With DD-r2SCAN, we obtain for a pair made of arsenic at the germanium position and nitrogen at the oxygen position in rutile GeO2 (energetically preferred configuration in each charge state) (remark: not checked against measurements) a (+/0) charge transition level above the VBM of 2.28 eV, a pressure coefficient of the (+1/0) charge transition level with respect to the valence band edge of -3 meV/GPa and a d[EC − ε(+1/0)]/dP of 55 meV/GPa.
Calculations on a Ga atom (with a share of the trapped electrons; neighbours O at 1.81, 1.85 and 2.02 Å; nearest metal Ga at 2.40 Å; 1.7 Å from the defect) at an O vacancy with one H 2.3 Å away (charge -1; as H on metal; the missing O was bonded to 3 Ga; the metals nearest to the vacant site are Ga at 1.0 Å, Ga at 1.7 Å, Ga at 3.0 Å, Ga at 3.5 Å and Ga at 3.6 Å) in Ga2O3 (amorphous) with LAK on r2SCAN geometries (remark: such values missed their lab check; a learned potential made the glass; metals trap two of the electrons; includes a lasting rearrangement of the glass) yield a ⁷¹Ga C_Q of 41.2 MHz and an EFG tensor asymmetry of 0.28.
Calculations on the reaction of MoH(O)2Br with H2 to form MoH2(O)2 and HBr in the gas phase with collision-limit rate theory on ωB97M-V//ωB97X-D3(BJ) (remark: this method missed its lab check on rates; no saddle was found, and the real rate may be far lower) yield a log10 of an upper limit on the reaction probability per collision at 100 °C in the high-pressure limit of -18.9, a log10 of an upper limit on the reaction probability per collision at 200 °C in the high-pressure limit of -14.9, a log10 of an upper limit on the reaction probability per collision at 300 °C in the high-pressure limit of -12.3 and a log10 of an upper limit on the reaction probability per collision at 400 °C in the high-pressure limit of -10.5.
With r2SCAN-D4//ωB97X-D3(BJ), we obtain for the gas-phase reaction between SiCl(CH3)3 and NH2 yielding SiCl(CH2)(CH3)2 and NH3 by abstraction (remark: the same calculation in ωB97M-V missed its lab check on activation energies) an enthalpic barrier at 298 K from infinitely separated reactants along the doublet reaction path of 11.4 kJ mol⁻¹.
Calculations on SiH3SiH2SiH2 adsorbed on Ni-terminated δ-Ni2Si(100) (axes b < a < c) precovered with 2.9 CH2CHCH2 per nm² (supercell area of 1.05 nm²) with rev-vdW-DF2 (remark: this method missed its lab check on clean surfaces; the layer rearranges into a higher form than its reference, and a lower one may exist; an adsorbate has partly split) yield a ΔEf [SiH4(g)/H2(g) reference] of -1.81 eV and a change in adsorption energy relative to the clean surface (positive = weaker binding) of 1.93 eV.
With HSE06, we obtain for an As vacancy close to the interface between Al2O3 and the As-terminated GaAs(001) surface (6.5 Å into the GaAs from interface 1, the upper As-terminated (001) face of GaAs against Al2O3, at a site bonded to 4 Ga) (remark: one site in one model; the defect moves or rebonds away from this site) a net magnetic moment (spin only) in charge state -2 of 1 μ_B, a nearest Ga–Ga spacing across the vacancy for q = -2 of 2.47 Å and a largest atomic Hirshfeld spin population, on Ga, charge state -2 of 0.18 μ_B.
With transition-state theory on RPBE//r2SCAN+rVV10, we obtain for the ligand transfer F* + HCOOH → HCOO* + HF, which hands HCOO to a top Hf atom (originally bonded to 6 F) on HfF4(100) (1.52 nm² cell) (remark: r2SCAN+rVV10 missed its lab check on barriers; the products lie above the transition state) a common logarithm of the reaction frequency per free site in s⁻¹ at 350 °C, gas supplied at 1 Torr of -5.1, a base-10 logarithm of the forward rate constant in s⁻¹ at 150 °C, with the adsorbed state as the initial state of -2.1, a base-10 logarithm of the forward rate constant in s⁻¹ at 250 °C, with the adsorbed state as the initial state of 0.7 and a base-10 logarithm of the forward rate constant in s⁻¹ at 350 °C, with the adsorbed state as the initial state of 2.6.
Calculations on a pair made of beryllium at the boron position and beryllium at the boron position in h-BN (at the measured lattice, charge 0, spin 1, about C1 symmetry, nucleus: B with 3 N at 1.40 to 1.47 Å, 3.13 Å from the atom with the most spin) with r2SCAN on HSE06 geometries (remark: in a test radical the isotropic part was over 25% off the all-electron value) yield an isotropic hyperfine parameter a for ¹¹B of -12.0 MHz and an axial part b of the boron-11 hyperfine tensor (where A∥ = a + 2b) of -1.54 MHz.